Ti2CN in I41/amd, tetragonal, chromium diffusion via vacancies, ordered alloy, substitutional on the Ti site, paired with a Ti vacancy | PBEsol on r2SCAN geometries (remark: not checked against measurements; activation energies built on it missed their lab check) | migration energy for three-dimensional diffusion: 4.20 eV | E_saddle,max (solute hops) − E_min (solute–vacancy pair): 3.91 eV
titanium disilicide in Cmcm, orthorhombic, lanthanum diffusion via vacancies, on the Si site, paired with a V_Si, axes a < c < b | RPBE on r2SCAN geometries (remark: not checked against measurements; activation energies built on it missed their lab check) | migration energy along [100]: 2.28 eV | upper limit of the migration energy within the (010) plane: 2.37 eV | upper bound on the migration barrier for three-dimensional diffusion: 3.62 eV | E_saddle,max (solute hops) − E_min (solute–vacancy pair): 2.28 eV
Mo3Si in Pm-3n, Ta migration by the vacancy mechanism, on Mo's site, paired with a vacancy of Mo | optB86b-vdW on r2SCAN geometries (remark: not checked against measurements; an upper bound; activation energies built on it missed their lab check) | migration energy along [100]: 3.22 eV | upper bound on the migration barrier for three-dimensional diffusion: 3.48 eV | E_saddle,max (solute hops) − E_min (solute–vacancy pair): 0.87 eV
tantalum mononitride in P-62m, hexagonal, hafnium diffusion via vacancies, replacing tantalum, with a tantalum-site vacancy as its partner | optB86b-vdW on r2SCAN geometries (remark: not checked against measurements; activation energies built on it missed their lab check) | migration energy in the (001) plane: 3.57 eV | upper bound on the migration barrier for three-dimensional diffusion: 4.18 eV | E_saddle,max (solute hops) − E_min (solute–vacancy pair): 2.99 eV